Task: estimate the r2SCAN meta-GGA result for the (121) surface of Ti3BO (Pnma).
Answer: electron work function 3.15 eV

Task: estimate the r2SCAN meta-GGA result for the (011̄5) face of rhombohedral YFe₃ (R3̄m, #166).
Answer: electron work function 3.37 eV

Q: What does r2SCAN meta-GGA give for the (10-10) surface of MoRu3 (P63/mmc)?
A: The electron work function is 4.73 eV.

Q: What does r2SCAN meta-GGA give for the (211) face of cubic FeSi (Pm3̄m, #221) (spin-unpolarized)?
A: The electron work function is 4.85 eV.

Q: What does r2SCAN meta-GGA give for the (010) face of orthorhombic Nd₆Fe₂Ga (Immm, #71)?
A: The electron work function is 2.69 eV.

Q: What does r2SCAN meta-GGA give for the (101̄1) face of trigonal TiV₂Co₉ (P3̄m1, #164)?
A: The electron work function is 4.44 eV.

Task: estimate the r2SCAN meta-GGA result for the (213̄0) face of hexagonal Hf₂Mn₃Si (P6₃/mmc, #194).
Answer: electron work function 3.87 eV

Task: estimate the r2SCAN meta-GGA result for the (101̄) face of monoclinic Zr₄PtSi₄ (P2₁/c, #14).
Answer: electron work function 4.07 eV

Q: What does r2SCAN meta-GGA give for the (001) face of tetragonal Cr₅B₂As (I4/mcm, #140)?
A: The electron work function is 4.63 eV.

Task: estimate the r2SCAN meta-GGA result for the (112) face of tetragonal Fe₃Ni (P4/mmm, #123).
Answer: electron work function 4.23 eV

Task: estimate the r2SCAN meta-GGA result for the (101̄3) face of hexagonal-diamond Ge (P6₃/mmc, #194).
Answer: electron work function 4.54 eV
Experiment gives Ge (Fd-3m) a work function of 4.62 eV (mean of literature values).

Task: estimate the r2SCAN meta-GGA result for the (01-18) surface of Mn2Fe2Co (R-3m).
Answer: electron work function 3.96 eV

Task: estimate the r2SCAN meta-GGA result for the (101̄0) face of hexagonal Mg₁₉SiN₁₀S₂ (P6₃/mmc, #194).
Answer: electron work function 3.39 eV

Task: estimate the r2SCAN meta-GGA result for the (210) face of cubic CsAuSn₂ (Fd3̄m, #227).
Answer: electron work function 2.62 eV

Task: estimate the r2SCAN meta-GGA result for the (110) face of fluorite-type AuGa₂.
Answer: electron work function 4.41 eV

Q: What does r2SCAN meta-GGA give for the (110) face of cubic Ni₃SiH (Pm3̄m, #221) (spin-unpolarized)?
A: The electron work function is 4.81 eV.